HSE06 on r2SCAN geometries gives an O atom (bonded to 1 In, 1 Ga and 2 Zn; 2.51 Å from the defect) at an O vacancy holding two H (charge +2; as one H on metal and a hydroxyl; the missing O was bonded to 2 In, 1 Ga and 1 Zn; nearest metals Ga at 1.7 Å, Zn at 2.0 Å, In at 2.6 Å, In at 2.9 Å and Ga at 3.1 Å) in reduced-density amorphous InGaZnO4 (ρ = 5.53 g cm⁻³) (remark: such values missed their lab check; a learned potential made the glass) a C_Q(¹⁷O) of -3.41 MHz.